Simulation summary

When the reaction CH3C(CH2)C(CH2)(CH3)O* + O* → CH3C(CH2)(O)C(CH2)CH2* + OH* on Ru(10-11) is calculated with rev-vdW-DF2, the C–H distance in the transition state, breaking bond is 1.48 Å, the transition-state H–O distance for the bond being formed is 1.39 Å, the magnitude of the imaginary vibrational wavenumber at the saddle point, slab kept rigid is 1456 cm^-1, the q_Bader(ads) at the TS is -1.67 e and the ZPVE correction to the forward barrier height is -0.19 eV.
When the surface reaction EtCpH(ads) → EtCp(ads) + H(ads) on Rh(111) (EtCpH: 1-ethylcyclopentadiene) is calculated with rev-vdW-DF2, the C–H distance in the transition state, breaking bond is 1.48 Å, the magnitude of the imaginary vibrational wavenumber at the saddle point, slab kept rigid is 844 cm^-1, the q_Bader(ads) at the TS is -0.08 e and the ZPVE correction to the forward barrier height is -0.12 eV.
We ran rev-vdW-DF2 on CH₃CH(CH₃)OH* dissociation to CH₃CH(CH₂)OH* + H* at the (111) surface of iridium and found that its C–H distance in the transition state, breaking bond is 1.45 Å, its magnitude of the imaginary vibrational wavenumber at the saddle point, slab kept rigid is 801 cm^-1, its q_Bader(ads) at the TS is 0.12 e and its ZPVE correction to the forward barrier height is -0.13 eV.
We ran rev-vdW-DF2 on the reaction Mo(EtCp)* + O* → Mo(cyclo[C(CHCH3)CHCHCHCH])* + OH* on Mo(110) (remark: the barrier may be too low, as DFT didn't follow the whole path) and found that its C–H distance in the transition state, breaking bond is 1.60 Å, its transition-state H–O distance for the bond being formed is 1.10 Å, its magnitude of the imaginary vibrational wavenumber at the saddle point, slab kept rigid is 332 cm^-1, its q_Bader(ads) at the TS is -1.52 e and its ZPVE correction to the forward barrier height is -0.08 eV.
We ran rev-vdW-DF2 on the reaction Co(EtCp)* → Co(cyclo[C(CHCH3)CHCHCHCH])* + H* on Co(0001) (remark: the barrier may be too low, as DFT didn't follow the whole path) and found that its C–H distance in the transition state, breaking bond is 1.57 Å, its magnitude of the imaginary vibrational wavenumber at the saddle point, slab kept rigid is 807 cm^-1, its q_Bader(ads) at the TS is -0.44 e and its ZPVE correction to the forward barrier height is -0.21 eV.